Calculated properties

ferroelectric LiNbO3 in R3c / GGA-PBE / ε_s 36.9; vs measured: static permittivity 28 (single crystal, along polar axis)
indium gallium sulfide (InGa3S4) in P3m1 / r2SCAN+rVV10 / calculated largest energy gap near the Fermi level 1.717 eV / calculated occupied-unoccupied gap 1.717 eV
GeBi2Te4, neutral bismuth vacancy (V_Bi) (site 1 of 2) in a sheet, under +1% of biaxial strain in its plane, 28-atom cell, from the pure elements / vdW-DF-C09 (remark: doubtful: it includes the strain energy of another functional's geometry) / formation energy E_f 1.62 eV
Cd2SeTe in P-4m2, neutral tellurium vacancy (V_Te), under +2% of biaxial strain in the (001) plane, 32-atom cell / GGA-PBEsol / mean outward displacement of first-shell atoms from the defect site -0.131 Å / max. displacement of host atoms 0.864 Å